Calculated properties

With RPBE on rescaled r²SCAN geometries, we obtain for a free-standing 0.74 nm diameter [0001] nanowire of Re in P63/mmc (13 atoms per repeat) a maximum atomic magnetic moment of 0.22 μ_B, a lowest signed atom-resolved magnetic moment (positive along the largest moment) of -0.07 μ_B and a net total of the atom-resolved magnetic moments (13-atom cell) of 1.40 μ_B.

With r2SCAN, we obtain for cleavage along a (001) plane doped with Fe at Mo sites in MoSi2 in I4/mmm (C11b-type structure, Fe coverage 2.44 nm⁻² (1 per 4 in-plane primitive cells), neutral supercell, cut across a 1.33 Å interplanar gap, both faces Si-terminated) a max. atomic magnetic moment (rigid opening displacement δ = 0.25 Å) of 1.92 μ_B, a max. atomic magnetic moment (rigid opening displacement δ = 0.45 Å) of 1.98 μ_B, a max. atomic magnetic moment (rigid opening displacement δ = 0.56 Å) of 2.00 μ_B, a max. atomic magnetic moment (rigid opening displacement δ = 0.65 Å) of 2.02 μ_B, a max. atomic magnetic moment (rigid opening displacement δ = 0.9 Å) of 2.07 μ_B and a max. atomic magnetic moment (rigid opening displacement δ = 1.4 Å) of 2.06 μ_B.

With PBEsol on rescaled r²SCAN geometries, we obtain for an isolated [100] wire in vacuum, 0.57 nm in diameter, of W2N in I41/amd (modeled as a periodic W6N3 cell of 9 atoms) (remark: partly reconstructed from the ideal cut) a maximum atomic magnetic moment of 0.16 μ_B, a lowest signed atom-resolved magnetic moment (positive along the largest moment) of -0.01 μ_B and a net total of the atom-resolved magnetic moments (9-atom cell) of 0.44 μ_B.

With PBEsol on rescaled r²SCAN geometries, we obtain for an unsupported (101) film with a thickness of 1.25 nm, made of IrSi in Pnma (18 atomic planes, both surfaces ending in Ir 0.21 Å above the adjacent Si plane as cut) (remark: functionals differ widely on its moments) a maximum atomic magnetic moment of 0.00 μ_B.